Computed values

## 3C-silicon carbide in F-43m, substitutional Y on the Si site (YSi), net charge: +1, number of unpaired electrons: 2
HSE06 results
remark: from a small supercell, whose images affect the defect strongly
on-site IFC of Y (softest axis): 15.5 eV/Å²
intermediate principal value of the onsite force-constant tensor Φ$_{ii}$ of the yttrium atom: 17.2 eV/Å²
on-site IFC of Y (stiffest axis): 18.7 eV/Å²